{"compound": "Ni9Al2Si", "space_group": "P4/mmm", "method": "r²SCAN", "magnetisation [T]": 0.19, "spin polarisation at Fermi level [%]": -67}
{"compound": "Ni5Co7", "space_group": "Pmm2, #25", "method": "r²SCAN", "magnetisation [T]": 1.49, "spin polarisation at Fermi level [%]": -72}
{"compound": "C4H12CoO9", "space_group": "Cc, #9", "method": "r2SCAN+U+rVV10", "magnetisation [T]": 0.16}
{"compound": "CuMn3Ti4", "space_group": "Pmmm, #47", "method": "r²SCAN", "magnetisation [T]": 0.31, "spin polarisation at Fermi level [%]": -39}
{"compound": "MnCu4Cl6F", "space_group": "F-43m, #216", "method": "r2SCAN+U", "magnetisation [T]": 0.17, "spin polarisation at Fermi level [%]": 100}
{"compound": "In3Ca7O2", "space_group": "Cmmm, #65", "method": "r²SCAN", "magnetisation [T]": 0.008, "spin polarisation at Fermi level [%]": -6}
{"compound": "PaHSeBr", "space_group": "R3m, #160", "method": "r2SCAN+rVV10", "magnetisation [T]": 0.13, "spin polarisation at Fermi level [%]": 100}
{"compound": "C14H19N2O2", "space_group": "Cc", "method": "r2SCAN+rVV10", "magnetisation [T]": 0.036}